Simulation summary

compound & symmetry & system & method & theoretical band gap [eV] & measured \\
\hline
wurtzite MgTe & - & under biaxial strain of +4.5% in the (10$\bar{1}$0) plane & HSE06 & 2.73 & unstrained MgTe (β, wurtzite, P63mc): band gap = 3.49 eV (direct) \\
tetragonal Pb$_2$HfTiO$_6$ & I4mm & external pressure of 5 GPa & optB88-vdW & 2.30 & - \\
rhombohedral PbSnP$_2$ & R3m & under biaxial strain of +1.5% in the (0001) plane & LDA & 0.27 & - \\
CaSrSn2O6 & Pmm2 & - & PBE0+D3(BJ) & 3.41 & - \\
rhombohedral MnTe & R$\bar{3}$m & - & r2SCAN & 0.60 & MnTe (hexagonal, P63/mmc): optical gap = 1.35 eV (80 K, optical absorption) \\
monoclinic In$_2$GaAlS$_5$O & Cm & -2.4% uniaxial strain parallel to [010] & PBEsol & 0.51 & - \\
tetragonal Be$_3$MgO$_4$ & I$\bar{4}$2m & -1.5% (100) biaxial strain, out-of-plane dimension fixed & r2SCAN+D3(BJ) & 6.94 & - \\
tetragonal SrO$_2$ & I4/mmm & at the lattice parameters of BaO$_2$ & HSE06@PBE & 4.63 & - \\